Simulation summary

PdPt₃As [Cmcm]
functional: r2SCAN
volume-normalized absorption cross section of a small nanosphere in water (400–700 nm): 18 μm²/μm³
volume-normalized absorption cross section of a small nanosphere in water (700–1350 nm): 4.6 μm²/μm³

MgVRh [P4/nmm]
functional: r2SCAN
volume-normalized absorption cross section of a small nanosphere in water (400–700 nm): 11 μm²/μm³
volume-normalized absorption cross section of a small nanosphere in water (700–1350 nm): 2.8 μm²/μm³

FePtAl [Cmcm]
functional: r2SCAN
volume-normalized absorption cross section of a small nanosphere in water (400–700 nm): 19 μm²/μm³
volume-normalized absorption cross section of a small nanosphere in water (700–1350 nm): 4.8 μm²/μm³

NbPt₉In₂ [P4/mmm]
functional: r2SCAN
volume-normalized absorption cross section of a small nanosphere in water (400–700 nm): 9.5 μm²/μm³
volume-normalized absorption cross section of a small nanosphere in water (700–1350 nm): 2.6 μm²/μm³

Y₄GeAsTe₂ [P2/m]
functional: r2SCAN+rVV10
volume-normalized absorption cross section of a small nanosphere in water (400–700 nm): 12 μm²/μm³
volume-normalized absorption cross section of a small nanosphere in water (700–1350 nm): 6.2 μm²/μm³

Sc3SnTe2 [C2/m]
functional: r2SCAN+rVV10
volume-normalized absorption cross section of a small nanosphere in water (400–700 nm): 17 μm²/μm³
volume-normalized absorption cross section of a small nanosphere in water (700–1350 nm): 6.7 μm²/μm³

MgAg2Al [Fm-3m]
functional: r2SCAN
volume-normalized absorption cross section of a small nanosphere in water (400–700 nm): 9.3 μm²/μm³
volume-normalized absorption cross section of a small nanosphere in water (700–1350 nm): 7.5 μm²/μm³

LaMg2GaN [Cmcm]
functional: r2SCAN
volume-normalized absorption cross section of a small nanosphere in water (400–700 nm): 18 μm²/μm³
volume-normalized absorption cross section of a small nanosphere in water (700–1350 nm): 5.8 μm²/μm³